{"compound": "quartz (SiO2)", "space_group": "P3_221", "system": "S(O)-Hf(Si), charge 0, atom: S with 1 Si at 2.05 Å and 1 Hf at 2.37 Å, part of the defect", "method": "r²SCAN ΔSCF", "remark": "such values missed their lab check, which had only other elements", "S 2p core-level shift with respect to S_O in the 0 charge state [eV]": -0.50, "initial-state S 2p binding-energy shift with respect to the S_O defect with charge 0 [eV]": -0.28, "final-state relaxation contribution to the S 2p BE shift (reference: S on the O sublattice at charge 0) [eV]": -0.22}
{"compound": "B4 ZnO", "system": "S(O)-Na(Zn), charge +1, atom: S with 1 O at 1.73 Å, 2 Zn at 2.29 Å and 1 Na at 2.68 Å, part of the defect", "method": "HSE06 ΔSCF on r²SCAN geometries", "remark": "such values missed their lab check, which had only other elements", "S 2p core-level shift with respect to S_O in the 0 charge state [eV]": 2.22}
{"compound": "monoclinic HfO2", "space_group": "P21/c", "system": "In on Hf's site next to S on O's site, charge +3, on the O site with 4 Hf at 2.14 to 2.25 Å, atom: S with 2 O at 1.60 to 1.62 Å, 1 In at 2.59 Å and 3 Hf at 2.67 to 3.28 Å, part of the defect", "method": "PBEsol ΔSCF on r²SCAN geometries", "remark": "such values missed their lab check, which had only other elements", "S 2p core-level shift with respect to S_O in the 0 charge state [eV]": 5.58}